DFT results

r2SCAN predicts that MnNi9Zr2 [#123] has a field gradient Vzz (Zr) of 0.23 ×10²¹ V/m², a field gradient's asymmetry (Zr) of 0.00, a quadrupole coupling size (Zr) of 0.981 MHz, a highest NQR line (Zr) of 0.294 MHz, a field gradient Vzz (Mn) of -0.35 ×10²¹ V/m² and a field gradient's asymmetry (Mn) of 0.00. r2SCAN predicts that Au4CaLa [#44] has a volume of 23.2 Å³/atom. r2SCAN gives AuGe4Pt2 [#166] a wavelength (dip in reflectance) of 520 nm and a reflectance (dip in reflectance) of 55 %. r2SCAN predicts that Fe8MgY3 [#160] has a nearest neighbours (Fe–Fe) of 2.54 Å, a nearest neighbours (Y–Fe) of 2.95 Å and a nearest neighbours (Mg–Fe) of 2.98 Å. r2SCAN predicts that FeHf3Mn2 [#123] has a field gradient Vzz (Mn) of -0.49 ×10²¹ V/m², a field gradient's asymmetry (Mn) of 0.00, a quadrupole coupling size (Mn) of 3.93 MHz, a highest NQR line (Mn) of 1.18 MHz, a field gradient Vzz (Fe) of -0.12 ×10²¹ V/m² and a field gradient's asymmetry (Fe) of 0.00. r2SCAN+rVV10 predicts that Br2HgIK [#11] has a nearest neighbours (Hg–Br) of 2.58 Å, a nearest neighbours (Hg–I) of 2.70 Å and a nearest neighbours (K–Br) of 3.29 Å. r2SCAN gives LaP3O9 [Cc] a computed band gap of 6.00 eV. HSE06 predicts that Br8Na2V3 [#166] has a computed band gap of 4.01 eV. r2SCAN+rVV10 gives BaBr4LiTl [#11] a volume of 31.9 Å³/atom. r2SCAN predicts that InIrO6Pd [#163] has an electrons per atom (filled shells, Pd 4d) of 7.9, a band centre from the Fermi level (filled shells, Pd 4d) of -4.72 eV, an electrons per atom (filled shells, In 5s) of 0.6, a band centre from the Fermi level (filled shells, In 5s) of -6.44 eV, an electrons per atom (filled shells, In 5p) of 0.7 and a band centre from the Fermi level (filled shells, In 5p) of -5.25 eV. r2SCAN predicts that CoCr2Se6Tl2 [#12] has a magnetisation of 0.24 T and a spin polarisation at Fermi level of 60 %. r2SCAN predicts that AuSnSr [#62] has a states at Fermi level with spin-orbit coupling of 0.28 per eV per atom. r2SCAN+rVV10 gives Cl6KOs [#148] a net magnetic moment of 0.00 μB/atom. r2SCAN gives Th3Tl5 [#63] a resistivity times mean free path along worst axis of 29.6 ×10⁻¹⁶ Ω m². r2SCAN gives DyGe3Ni [#65] a colour CIELAB (L*) of 79, a colour CIELAB (a*) of 0.00, a colour CIELAB (b*) of 4 and a colour CIELAB (C*) of 4. r2SCAN+U predicts that FeLaO6SnSr [#7] has a computed least direct gap slope with log volume of -0.19 eV, a log moment slope with log volume of 0.02 and a hydrostatic bulk modulus of 167 GPa.